DFT results

aqueous reaction with reactants CH3C(O)OOH and Ge(OH)(GeH3)2(SiH3) and products CH3COOH and Ge(OH)(GeH3)(SiH3)(OGeH3), solutes in molecular (undissociated) form, 1 M in pure water, implicit solvation only by PBE0-D3(BJ)/SMD//B3LYP-D4 (remark: checked against only a few measurements) → Gibbs energy of reaction at 25 °C -345.4 kJ/mol
aqueous reaction with reactants H2O2 and GeF2(SiH3)2 and products H2O and GeF2(SiH3)(OSiH3), solutes in molecular (undissociated) form, 1 M in pure water, implicit solvation only by r2SCAN-D4/SMD//B3LYP-D4 (remark: checked against only a few measurements) → Gibbs energy of reaction at 25 °C -440.8 kJ/mol
the aqueous reaction H2O + Si(GeH3)2(OSiH3)2 → Si(OH)(GeH3)(OSiH3)2 + GeH4, undissociated molecules at 1 mol/L in pure water, no explicit solvent by DLPNO-CCSD(T)/CBS//B3LYP-D4 plus ωB97M-V/SMD solvation (remark: checked against only a few measurements) → Gibbs energy of reaction at 25 °C -106.2 kJ/mol
solution reaction HCl + SiF3(N(SiH3)2) → SiF3Cl + SiH3(NHSiH3) (solvent: water), solutes in molecular (undissociated) form, 1 M in pure water, implicit solvation only by ωB97M-V/C-PCM//B3LYP-D4 (remark: checked against only a few measurements) → Gibbs energy of reaction at 25 °C -5.1 kJ/mol
the aqueous reaction SiF3(N(SiH3)2) + NH2OH → SiF3(ONH2) + SiH3(NHSiH3), undissociated molecules at 1 mol/L in pure water, no explicit solvent by LC-ωPBE-D3(BJ)/SMD//B3LYP-D4 (remark: checked against only a few measurements) → Gibbs energy of reaction at 25 °C -12.8 kJ/mol
aqueous reaction with reactants H2O2 and Si(SiH3)4 and products H2O and Si(SiH3)3(OSiH3), solutes in molecular (undissociated) form, 1 M in pure water, implicit solvation only by LC-ωPBE-D3(BJ)/SMD//B3LYP-D4 (remark: checked against only a few measurements) → Gibbs energy of reaction at 25 °C -453.8 kJ/mol
reaction of H3PO4 with SiF(OH)3 in aqueous solution to form HF and Si(OH)3(OP(O)(OH)2), solutes in molecular (undissociated) form, 1 M in pure water, implicit solvation only by ωB97M-V/C-PCM//B3LYP-D4 (remark: checked against only a few measurements) → Gibbs energy of reaction at 25 °C 37.4 kJ/mol
reaction of Si(OH)3(N(CH3)2) with H2O in water to form CH3(NHCH3) and Si(OH)4, solutes in molecular (undissociated) form, 1 M in pure water, implicit solvation only by DLPNO-CCSD(T)/CBS//B3LYP-D4 plus ωB97M-V/SMD solvation (remark: checked against only a few measurements) → Gibbs energy of reaction at 25 °C -62.4 kJ/mol